| crystal | space group | case | functional | remark | result |
|---|---|---|---|---|---|
| barium sulphate | Pnma | (100) surface plane, film thickness 8.8 Å | PBEsol | - | surface energy 0.55 J/m² |
| gahnite (zinc aluminate) | - | vanadium incorporated on the Al sublattice, 1-in-8 replacement | PBEsol | - | substitution energy 2.62 eV |
| Ni$_{6}$Sb (nickel antimonide) | P4/mmm | neutral Sb on the Ni site (site 1 of 3), calculated in a cell of 28 atoms | PBEsol | - | density of states within about 0.4 eV of the Fermi level 1.339 states/eV per atom; net spin moment of the cell 0.001 μB; largest spin moment on one atom 0.000 μB |
| F1 H5 Rb2 Si1 | I4mm | neutral Rb-site vacancy, calculated in a cell of 36 atoms | DD-PBE0 | - | theoretical gap between filled and empty levels 0.000 eV |
| HfTi3O8 | Cm | neutral Ti vacancy (site 1 of 3), 36-atom cell | r2SCAN | - | net spin moment of the cell 3.999 μB; largest spin moment on one atom 0.711 μB |
| Ba$_{3}$SrIn$_{4}$P$_{4}$ (barium strontium indium phosphide) | I4mm | - | HSE06 | - | formation energy -0.77 eV per atom |
| Bi2 Cl1 S3 Sc1 Se1 | Cm | - | rMS-RPBEl | doubtful: it includes the strain energy of another functional's geometry | energy of mixing from ScBi2S4Cl and ScBi2Se4Cl in the C2/m structure -3.998 meV/atom |
| manganese(II) fluorosulfate | P$\bar{3}$ | 2D slab, number of layers: 2 | MACE-MPA-0+D3(BJ) (machine-learned potential) | - | cleavage energy 0.17 J/m² |
| Zr5Ru4Cu | P4/mmm | (110) surface, 9.1 Å film | HSE06 | - | theoretical band gap 0.00 eV |
| V3CrMn | C2/c | Cd substituting for Mn, 1 in 6 | HSE06 | - | substitution energy 1.02 eV |
| Ga2Al4N3P3 | P3m1 | Sn substituting for P (next to 4 Ga), 1 in 12 | r2SCAN+rVV10 | doubtful | substitution energy 2.77 eV |
| N2 P1 U2 | P$\bar{3}$m1 | Se incorporated on the P sublattice, 1-in-6 replacement | PBEsol | - | substitution energy -0.48 eV |
| TaNbNi$_{2}$Al$_{4}$ intermetallic | Cm | (010) surface plane, film thickness 3.8 Å | r2SCAN+rVV10 | - | theoretical band gap 0.00 eV |
| Zr$_{6}$Zn$_{5}$In intermetallic | Immm | - | r2SCAN+SOC | - | density of states within about 0.4 eV of the Fermi level 0.624 states/eV per atom |
| Br2 F1 Y1 | P6$_{3}$/mmc | 2D slab, number of layers: 3 | HSE12s | - | theoretical smallest direct gap 5.284 eV |
| Ca$_{3}$PdGa$_{3}$Ge$_{2}$ (calcium palladium gallium germanide) | P$\bar{6}$2m | (10$\bar{1}$0) surface plane, film thickness 17.9 Å | r2SCAN+SOC | - | surface energy 1.00 J/m² |
| Ni$_{4}$CuSe$_{8}$ (nickel copper selenide) | F$\bar{4}$3m | (001) surface plane, film thickness 4.9 Å | HSE06 | doubtful: it includes the strain energy of another functional's geometry | surface energy 0.31 J/m² |
| HPbSeBr | C2/m | S substituting for Br, 1 in 6 | HSE06 | - | theoretical widest gap near the Fermi level 2.227 eV; theoretical gap between filled and empty levels 0.000 eV |
| Ta$_{4}$AlGe (tantalum aluminum germanide) | I422 | As incorporated on the Ge sublattice, 1-in-4 replacement | r2SCAN+SOC | - | density of states within about 0.4 eV of the Fermi level 0.541 states/eV per atom |
| Ca2 Li1 N1 Te1 | P4/mmm | neutral Li-site vacancy, calculated in a cell of 30 atoms | r2SCAN0 | - | theoretical widest gap near the Fermi level 1.342 eV; theoretical gap between filled and empty levels 0.000 eV; net spin moment of the cell 0.997 μB; largest spin moment on one atom 0.214 μB |
| Sc$_{3}$AuAl$_{2}$ intermetallic | P4/mmm | - | HSE06 | doubtful: it includes the strain energy of another functional's geometry | formation energy -0.61 eV per atom |
| Hf$_{3}$Si (hafnium silicide) | Pm$\bar{3}$n | - | PBEsol | - | density of states within about 0.4 eV of the Fermi level 1.064 states/eV per atom |
| Ga$_{2}$Al$_{5}$Sb$_{7}$ (gallium aluminum antimonide) | I$\bar{4}$m2 | neutral Sb-site vacancy (site 1 of 4), calculated in a cell of 28 atoms | HSE06 | - | theoretical gap between filled and empty levels 0.000 eV |
| Mg2Cd3SSe4 | Imm2 | neutral Cd vacancy (next to 1 S and 3 Se), 30-atom cell | HSE06 | doubtful: the moment doesn't fit the electron count, so bands are partly filled on this k-mesh | theoretical widest gap near the Fermi level 1.976 eV; theoretical gap between filled and empty levels 0.000 eV; net spin moment of the cell 1 μB; largest spin moment on one atom 0.432 μB |